Crystal	Symmetry	System	measured	Theory	Remark	ΔEf [eV atom⁻¹]
Ta2Mo	No. 69	-	-	GGA-PBE	-	-0.07
Al3Ga2Sb5	No. 5	-	-	SevenNet-l3i5 (machine-learned potential)	-	-0.16
In5Al2GaTe8	No. 5	-	-	r²SCAN	-	-0.41
Ba2ZrTaO6	No. 225	-	-	GGA-PBE	doubtful: it includes the strain energy of another functional's geometry	-3.11
YTh3P8	Pm	-	-	PET-OMat-S (machine-learned potential)	-	-1.06
GaInO3	No. 161	-	-	GGA-PBE	-	-1.66
MnPtSb	No. 131	-	-	SevenNet-l3i5 (machine-learned potential)	-	-0.31
As2Te3	No. 12	-	formation enthalpy = -37.7 kJ/mol (monoclinic, 298.15 K)	PBEsol+D3	doubtful: it includes the strain energy of another functional's geometry	-0.01
β′-MoO3	-	-	MoO3 (orthorhombic, Pnma): formation enthalpy = -745.17 kJ/mol, or -1.9308 eV/atom (298.15 K, combustion calorimetry)	DFT-LDA	doubtful: it includes the strain energy of another functional's geometry	-2.10
Li4Zn4AsP3	P-43m	-	-	SCAN	-	-0.61
TiCoNiSi6	No. 156	-	-	AM05	-	-0.49
rhombohedral Sb2Se3	R-3m	sheet, 1 layer	-	PBE+D3(BJ)	-	-0.20
Ga2SeS	No. 160	two-dimensional structure, 1-layer-thick film	-	r2SCAN+D3(BJ)	doubtful: it includes the strain energy of another functional's geometry	-0.69
Ba2LaPO6	No. 225	-	-	GGA-PBEsol	-	-2.86
Ti3Nb2CN4	No. 8	-	-	GGA-PBEsol	-	-1.49
HfZrO4	No. 65	-	-	GGA-PBE	-	-3.49
Ba2InBi	No. 38	-	-	PET-OMAD-S (machine-learned potential)	-	-0.69
LiAg	No. 166	-	-	GGA-PBEsol	doubtful: it includes the strain energy of another functional's geometry	-0.12
InAlSe2	-	two-dimensional structure	-	r²SCAN	-	-0.68
Mo4SSe4Te3	No. 6	-	-	rev-vdW-DF2	-	-0.54
SiGe3	Cm	-	-	GGA-PBEsol	-	0.08
Cd3ZnSe4	No. 156	-	-	GGA-PBEsol	-	-0.56
orthorhombic BaCl2	No. 62	-	formation enthalpy = -859.8 kJ/mol (C23, 298 K)	PBE+D3(BJ)	doubtful: it includes the strain energy of another functional's geometry	-2.75
PtPd2Bi3	No. 167	-	-	GGA-PBEsol	-	-0.30
TaMoS4	No. 6	-	-	GGA-PBE	doubtful: it includes the strain energy of another functional's geometry	-0.96
TiCrCl6	No. 146	two-dimensional structure, 1-layer-thick film	-	DFT-LDA	doubtful: it includes the strain energy of another functional's geometry	-1.56
WSeTe	No. 186	two-dimensional structure, 1-layer-thick film	-	PBE+D3(BJ)	-	-0.16
Tl4InNbS6	No. 8	-	-	rev-vdW-DF2	-	-0.65
Pb3Se2Te	P21/m	-	-	SevenNet-0 (machine-learned potential)	-	-0.53
FeNiB	No. 69	-	-	GGA-PBEsol	-	-0.32
orthorhombic SiP	-	two-dimensional structure, 1-layer-thick film	-	MACE-MPA-0+D3(BJ) (machine-learned potential)	-	-0.06
Sn2S3Se	Pmc21	sheet, 1 layer	-	revTPSS	doubtful: it includes the strain energy of another functional's geometry	-0.48